Calculated properties

| crystal | symmetry | case | functional | remark | result |
|---|---|---|---|---|---|
| reactant complex of the gas-phase abstraction Si(CH3)3(N(CH3)2) + Cl → Si(CH3)3(N(CH2)(CH3)) + HCl | - | doublet | PW6B95-D3(BJ)//ωB97X-D3(BJ) | not checked against measurements | enthalpy change from the free reactants at 298 K -106.3 kJ/mol |
| β-gallium(III) oxide | C2/m, monoclinic | Ca–Cl complex (Ca(Ga)–Cl(O)), charge +2, spin 1, on the Ga site with 4 O at a mean 1.84 Å and the O site with 3 Ga at a mean 1.91 Å, about C1 symmetry, nucleus: Ga with 6 O at 1.90 to 2.20 Å, 2.0 Å from the atom with the most spin | r²SCAN on HSE06 geometries | the isotropic part lacks core polarization; in a test radical the isotropic part was over 25% off the all-electron value | isotropic hf interaction constant a of ⁶⁹Ga -26.2 MHz; ⁶⁹Ga anisotropic hyperfine parameter b (A∥ = a + 2b) -0.40 MHz |
| hydrogenated amorphous silicon, with 10% H (modelled as H12Si108) | - | reaction Si-Si + H2S → Si-SH + H-Si of one molecule with one Si-Si bond, at one 2.45 Å bond picked for a low product, with the attacked Si bonded to 1 H and 3 Si, and the leaving Si to 4 Si at angles of 109°, 119° and 122° to the bond | r²SCAN+rVV10 | not checked against measurements; a learned potential made the glass; some cells of the glass have a lower form | energy of the molecular precursor state relative to the gas-phase molecule plus the empty glass -0.47 eV |
| thermal atomic layer deposition of NiAl on the Al/Ni-terminated NiAl(110) surface using sequential NiCl2(tmeda), AlCl3 and H2 pulses | - | doses: 10 Pa for 2 s then 100 Pa for 10 s then 100 Pa for 10 s, with 5 s purges, tmeda: tetramethylethylenediamine | a mean-field microkinetic model on r²SCAN+rVV10//rev-vdW-DF2 (worse than guessing on published processes) | this model missed its lab check; the model has no sink for the precursor's carbon, so any that stays limits growth; the precursor may be bound too weakly, as this method favours another spin; no growth of NiAl, with solid C favoured; that may be false, as this functional puts deposition too far uphill | net growth per cycle (GPC) of Ni at 200 °C 0.0075 atoms/nm² |
| In dangling bond with two As and one O back bonds near the interface between HfO2 and In-terminated InAs(001) | - | 0.3 Å into the InAs from interface 1, the upper cation-terminated (001) face of InAs against HfO2, total charge 0, reaction: among the atoms of In• + HF, a step that breaks As-In and F-H and forms As-H | r2SCAN | one path at one site in one model; a more direct path may be much lower; not checked against measurements | forward barrier height 0.40 eV; reverse barrier 0.80 eV |
| Co(CO)3(NO)* → Co(CO)2(NO)* + CO* on I-precovered, Si-terminated CoSi2(111) (5.4 I/nm²) | - | 1.12 nm² cell | harmonic transition-state theory on RPBE//rev-vdW-DF2 | DFT didn't follow the whole path; may be too fast, as any rise to the separated fragments isn't counted; the reactant is unbound in this method, so this means little | log10(k_f/s⁻¹) at 200 °C -12.7; log10(k_f/s⁻¹) at 300 °C -8.8; log10(k_f/s⁻¹) at 400 °C -6.0 |
| Pt/Ag(111) (single adatom, 1.5% biaxial compression) | - | - | r²SCAN+rVV10 | this method missed its lab check on metal adatoms | E_ads (vs. isolated atom, negative = bound) -3.996 eV |
| amorphous In-Ga-Zn-O (In:Ga:Zn = 2:3:1) | - | O atom (bonded to 2 In and 1 Zn at 1.96 to 2.08 Å), defect-free, quenched sample 7 | LAK on r²SCAN geometries | such values missed their lab check; a learned potential made the glass | nuclear quadrupole coupling constant C_Q of ¹⁷O 4.49 MHz |